Calculations on La3Ni4Si4 in Immm (r2SCAN structure, axes a < b < c) with DFT-PBEsol yield a ballistic conductance per area (across the (111) plane) of 0.541 ×10¹⁵ S/m². With LAK ΔSCF on r²SCAN geometries, we obtain for a Ti atom (bonded to 5 N at 2.00 to 2.12 Å and 1 O at 2.18 Å; bonded to the added O; 2.1 Å into the electrode from the electrode's outer plane) at O on N's site (4.2 Å into the electrode from the electrode's outer plane) in a stack of monoclinic HfO2(010) between TiN(001) electrodes with 3.7 more O per nm² (remark: atoms' shifts narrowly missed their lab check; one small model of the interface) a core-level Ti 2p3/2 binding energy (from the Fermi level, calibrated to one measured line) of 455.00 eV and a core-level Ti 2p binding-energy shift (relative to the mean line inside the electrode without the defect) of 0.17 eV.